Simulation summary

r²SCAN gives GdScCu₂O₂Te₂ (space group P4mm) an electron effective mass of 0.97 m_e.
HSE12 gives BaPbGe₂O₆ (space group Fm3̄m) an electron effective mass of 0.18 m_e.
mBEEF predicts that BaBe₂As₂ (space group I4/mmm) has an electron effective mass of 0.50 m_e.
PBEsol predicts that YScO2H2 (space group P-4m2) has an electron effective mass of 0.83 m_e.
MGGAC predicts that Cd2Zn3Se3Te2 (space group R3m) has an electron effective mass of 0.16 m_e.
r²SCAN gives AlB₂PAs₂ (space group Imm2) an electron effective mass of 0.36 m_e.
rMS-RPBEl predicts that Ga₂BP₃ (space group Imm2) has an electron effective mass of 0.34 m_e.
mBEEF gives Rb₂Ag₂ThO₄ (space group C2/m) an electron effective mass of 0.65 m_e.
PBEsol+D3(BJ) gives SrSnSO₆ (space group P312) an electron effective mass of 0.43 m_e.
r²SCAN gives CaMg₃SnN₄ (space group Cm) an electron effective mass of 0.21 m_e.
N12 predicts that CsRb₃C₄N₄ (space group Fmm2) has an electron effective mass of 1.23 m_e.
r²SCAN predicts that barium hexafluorotitanate (BaTiF₆) (space group Fm3̄m) (remark: doubtful) has an electron effective mass of 5.57 m_e.
r2SCAN+D3(BJ) predicts that HgGaAlTe₃Se (space group P1) (remark: doubtful) has an electron effective mass of 0.18 m_e.
r²SCAN gives In4P3Sb (space group Pmm2) (remark: doubtful: the gap is so narrow that the bands may be inverted) an electron effective mass of 0.04 m_e.
r²SCAN predicts that In₃Al₄P₄As₃ (space group R3m) has an electron effective mass of 0.36 m_e.
r²SCAN gives BaSrLaTaO₆ (space group Cm) an electron effective mass of 0.92 m_e.
PBEsol gives Ag₂LuGaSe₄ (space group I4̄) an electron effective mass of 0.17 m_e.
r2SCAN+rVV10+SOC gives MgHg₃S₄ (space group C2/m) (remark: doubtful) an electron effective mass of 0.45 m_e.
LDA predicts that Rb₂CdZnF₆ (space group Fm3̄m) has an electron effective mass of 0.42 m_e.
r2SCAN+SOC gives Sr₃Li₂Mg₂P₄ (space group P3̄m1) an electron effective mass of 0.43 m_e.
r²SCAN predicts that Cu₂AlBSe₄ (space group I4̄) has an electron effective mass of 0.16 m_e.
LDA+SOC predicts that rocksalt sodium bromide (uniaxial [110] strain of +2%, laterally clamped) has an electron effective mass of 0.30 m_e.
HSE06 gives AgCuCdGeSe₂S₂ (space group C2) an electron effective mass of 0.14 m_e.
SCAN gives WMoS₂Se₂ (space group P6̄m2) an electron effective mass of 0.40 m_e.
SOGGA gives LiSrP (space group R3̄m) an electron effective mass of 0.23 m_e.
r²SCAN gives MgZnGeSe₃S (space group P1) an electron effective mass of 0.25 m_e.
r²SCAN gives MgCdZnSe₃ (space group R3m) an electron effective mass of 0.15 m_e.
PBEsol gives In₃GaS₄ (space group Cmcm) an electron effective mass of 0.39 m_e.
r²SCAN predicts that Ca₄GeS₅ (space group I4) (remark: doubtful) has an electron effective mass of 0.46 m_e.
PBEsol predicts that In₂TaNbO₈ (space group P2) has an electron effective mass of 1.15 m_e.
rVV10 gives LaGaO2S (space group P4mm) an electron effective mass of 0.19 m_e.
HSE06 predicts that Ag₂GaBS₄ (space group I4̄) has an electron effective mass of 0.22 m_e.